SiH₃SiH₂SiH₂* dissociation to SiH₃SiH₂* + SiH₂* on Mo₅Si₃(110)-Si was studied in harmonic transition-state theory on r²SCAN+rVV10//rev-vdW-DF2 (remark: the same calculation in rev-vdW-DF2 missed its lab check on barriers), where its lg(k_rev/s⁻¹) at 300 °C, site-normalised, unit coverages equals 3.8. Within DFT-r2SCAN, an In atom (with a share of the trapped electrons; neighbours O at 2.14, 2.19, 2.22, 2.29 and 2.53 Å; nearest metal Zn at 2.85 Å; 1.84 Å from the defect) at an O vacancy (charge 0; the missing O was bonded to 3 In and 1 Zn; nearest metals In at 1.8 Å, In at 2.0 Å, Zn at 2.1 Å, In at 2.6 Å and Ga at 3.3 Å) in amorphous mixed oxide of indium, gallium and zinc in the atomic proportions 2:1:1 (remark: a learned potential made the glass) is found to have an excess s-electron population in the atomic sphere over that of the same atom in the absence of the defect of 0.09. the gas-phase reaction AlH2(tBu) → AlH3 + Me2C=CH2 was studied in ωB97M-V//PBE0-D3(BJ) (remark: not checked against measurements), where its reaction enthalpy change, ΔH_rxn (298 K) equals 86.2 kJ mol⁻¹, its ΔG (298 K, 1 bar) equals 46 kJ mol⁻¹, its ΔG (500 K, 1 bar) equals 17 kJ mol⁻¹ and its ΔG (700 K, 1 bar) equals -11 kJ mol⁻¹. Within DFT-HSE06, Zn on Nb's site in ferroelectric LiNbO3 (space group R3c) is found to have a Zn–O nearest-neighbour bond length for charge +3 of 1.84 Å, a Δr(Zn) from the lattice site, q = +3 of 1.55 Å, a Zn–O nearest-neighbour bond length for charge +2 of 1.85 Å, a Δr(Zn) from the lattice site, q = +2 of 1.09 Å, a Zn–O nearest-neighbour bond length for charge +1 of 1.90 Å and a Δr(Zn) from the lattice site, q = +1 of 0.69 Å. Within HSE06 on r²SCAN geometries, a Zn atom (bonded to 4 O; 3.77 Å from the defect) at interstitial H (charge -1; as H on metal; nearest metals Ga at 1.7 Å, Zn at 1.9 Å, Ga at 2.4 Å, Ga at 2.6 Å and Ga at 3.2 Å) in a-InGaZnO₄ (cooling rate 3 K/ps) (remark: such values missed their lab check; a learned potential made the glass; usually not the lowest form at this charge) is found to have a C_Q(⁶⁷Zn) of 15.3 MHz. the reaction CH2N* → HCN* + H* on Mo(110) was studied in harmonic transition-state theory on r²SCAN+rVV10//rev-vdW-DF2 (remark: the same calculation in rev-vdW-DF2 missed its lab check on barriers), where its log10 k_f(200 °C) in s⁻¹ equals 11.2, its log10 k_f(300 °C) in s⁻¹ equals 11.5, its log10 k_f(400 °C) in s⁻¹ equals 11.8 and its lg(k_rev/s⁻¹) at 300 °C, site-normalised, unit coverages equals 3.0. Within rev-vdW-DF2, SiFI₃ adspecies on the Si termination of TaSi₂(10-12) (remark: this method missed its lab check on binding energies) is found to have a Gibbs adsorption energy within the harmonic approximation at 200 °C and 10 Pa of 0.70 eV, a Gibbs adsorption energy within the harmonic approximation at 300 °C and 10 Pa of 0.97 eV and a Gibbs adsorption energy within the harmonic approximation at 400 °C and 10 Pa of 1.23 eV. Within harmonic transition-state theory on optB88-vdW//rev-vdW-DF2, *ScCl₃ + *AlH₂ → *AlH₂Cl + *ScCl₂ on the mixed Al/Sc-terminated Al₃Sc(111) surface (remark: the same calculation in rev-vdW-DF2 missed its lab check on barriers; the saddle is only one stage's, and another may be higher; DFT didn't follow the whole path) is found to have a base-10 logarithm of the per-site forward rate constant in s⁻¹ at 200 °C and unit coverages of 2.3, a base-10 logarithm of the per-site forward rate constant in s⁻¹ at 300 °C and unit coverages of 4.3, a base-10 logarithm of the per-site forward rate constant in s⁻¹ at 400 °C and unit coverages of 5.6 and a lg(k_rev/s⁻¹) at 300 °C, site-normalised, unit coverages of 13.1. One Ar atom in Ta₂O₅ with an amorphous structure (at the transition state in the bottleneck of one simulation cell, within a ring of 5 Ta and 5 O, centered 1.9 Å from the nearest atom of the unperturbed glass, shortest contact Ar···O 2.65 Å) was studied in r²SCAN+rVV10 (remark: a learned potential made the glass), where its guest harm. vib. freq. (highest, glass fixed) equals 240 cm⁻¹ and its 2nd highest harmonic normal-mode frequency of the gas species with the glass network fixed equals 230 cm⁻¹. Co(EtCp)2 adsorbed on Al/Co-terminated CoAl(110) precovered with 1.9 CH3CH(CH2)CH3 per nm² (surface cell area 1.6 nm²) was studied in rev-vdW-DF2 (remark: this method missed its lab check on clean surfaces; the program warned about an electronic state), where its adsorption energy ΔE_ads (exothermic negative) equals -1.54 eV and its change in adsorption energy relative to the clean surface (positive = weaker binding) equals 0.19 eV. Within RPBE//rev-vdW-DF2, the reaction IrF6(g) + 3 H2O(g) → Ir(s) + 3/2 O2(g) + 6 HF(g) (remark: this method missed its lab check, putting depositions too far uphill) is found to have an electronic energy change of the reaction, ΔE of 1.12 eV, a reaction free energy at 200 °C with each gas at 1 bar of -1.40 eV, a reaction free energy at 300 °C with each gas at 1 bar of -1.88 eV and a reaction free energy at 400 °C with each gas at 1 bar of -2.36 eV. a single Bi impurity in carbon-doped silicon oxide (SiCOH) with 25% CH₂ bridging (E_F at midgap) was studied in r²SCAN+rVV10 on r²SCAN geometries (remark: not checked against measurements; the glass is a bond-switching model), where its most stable charge state equals 0.00 e. Within B2GP-PLYP-D3(BJ)//ωB97X-D3(BJ), dissociative electron capture by gaseous HfF₄(PH₃) to form the HfF₄⁻ anion and neutral PH₃ (remark: not checked against measurements) is found to have a thermodynamic threshold (T = 0 K) of 0.10 eV. An O atom (bonded to 1 In, 1 Ga and 2 Zn; 3.40 Å from the defect) at an O vacancy (charge 0; the missing O was bonded to 1 In, 1 Ga and 1 Zn; nearest metals Ga at 1.5 Å, Zn at 1.6 Å, In at 2.2 Å, Zn at 3.3 Å and Zn at 3.4 Å) in amorphous mixed oxide of indium, gallium and zinc in the atomic proportions 2:1:2 was studied in HSE06 on r²SCAN geometries (remark: such values missed their lab check; a learned potential made the glass), where its ¹⁷O quadrupole coupling constant (C_Q) equals 1.79 MHz. gaseous BHBr⁻ (singlet, anion of: bromohydridoboron) was studied in ωB97X-D3(BJ), where its d(B–H) equals 1.238 Å, its d(B–Br) equals 2.126 Å and its Br–B–H angle equals 96 degrees. Within ωB97M-V/SMD//B3LYP-D4, Si–H bond scission by HF(aq) in the SiH₂(SiH₃)–H cluster model of Si (direct reaction in 1 M etchant without forming an adduct, 3 extra explicit solvent waters) (remark: this method missed its lab check) is found to have a free energy of the pre-reaction complex with respect to the isolated reactants at 25 °C of 28.1 kJ mol⁻¹, a Gibbs energy of the activated complex minus that of the isolated reactants at 25 °C (Si–F formation and Si–H rupture with 4-fold hydrogen transfer) of 89.5 kJ mol⁻¹ and a G_rel of the product complex (25 °C, reference: infinitely separated reactants) of -41.2 kJ mol⁻¹. Within ωB97M-V//ωB97X-D3(BJ), gaseous S2 (name: disulfur) is found to have a cation relaxation energy (E_relaxed − E_neutral geometry) of -0.11 eV and an anion relaxation energy (E_relaxed − E_neutral geometry) of -0.19 eV. An O atom (bonded to 3 In and 1 Ga; 3.94 Å from the defect) (the higher in coupling of 2 such) at an O vacancy holding two H (charge +2; as one H on metal and a hydroxyl; the missing O was bonded to 4 In; nearest metals In at 2.1 Å, In at 2.3 Å, In at 2.6 Å, In at 2.6 Å and In at 3.3 Å) in amorphous mixed oxide of indium, gallium and zinc in the atomic proportions 4:2:3 was studied in LAK on r²SCAN geometries (remark: such values missed their lab check; a learned potential made the glass), where its ¹⁷O quadrupole coupling constant (C_Q) equals 1.58 MHz. A full inhibitor layer of CF3COOH (bound by CF3COOH + OH* → C2O2F3* + H2O) on a-HfO₂ (6.7 OH/nm²) (4.2 molecules per nm² in a 1.19 nm² surface cell) was studied in ωB97M-V//r²SCAN+rVV10 (remark: r2SCAN+rVV10 missed its lab check on layers' densities and losses; one patch of a glass that a learned potential made), where its mean reaction energy per molecule equals -0.69 eV and its ΔE for re-adding the most weakly bound molecule to the layer equals -0.19 eV. a vacancy of Se in free-standing monolayer SnSe (puckered) was studied in DFT-HSE06 (remark: one charge is never the lowest in HSE06 (negative U); an unsure charge correction; such values missed their lab check), where its (-/2-) defect level above the top of the valence band equals 1.08 eV, its (-/2-) defect level below the bottom of the conduction band equals 0.52 eV and its ε(-1/-2) − E_vac equals -3.69 eV. Ge-doped wurtzite ZnO with Ge on 4.17% of cation sites and charge-compensating vacancies on 4.17% of cation sites (no applied stress, one SQS realization with cell contents Zn₄₄Ge₂O₄₈) was studied in DFT-HSE06 (remark: not checked against measurements), where its static dielectric constant perpendicular to c at fixed strain equals 8.29 and its static relative permittivity ε_r along c at constant strain equals 9.96. Within RPBE on r²SCAN+rVV10 geometries, one Fe atom on free-standing monolayer 1H-MoTe2 with O in place of one Te of the upper face (remark: not checked against measurements; a trap on the path costs more to leave; from below, a trap on the path costs more to leave; assumes that the spin changes freely) is found to have an activation energy for passing through the sheet from above, starting from the landing site of 0.41 eV and an activation energy for passing through the sheet from below, starting from the landing site of 0.00 eV. Within r²SCAN ΔSCF on r²SCAN+rVV10 geometries, an F atom (in CHF; bonded to C) of reacted CF (turned into CHF (with H from the slab, on Ru)) on Ru(0001) with 1 ML of H in fcc sites (surface coverage 0.99 nm⁻²) (remark: its lab check passed, but had no case like this; other products may be lower) is found to have a F 1s core-electron binding energy (CEBE) from E_F on a scale anchored to one measured line of 684.97 eV. a stack of MoSe2, MoSe2 and WSe2 (bottom to top) in AbA BcB CaC stacking (stacking listed bottom to top, anions in uppercase, layers strained to a common in-plane lattice constant) was studied in DFT (LDA) (remark: not checked against measurements), where its calculated E_g equals 0.94 eV.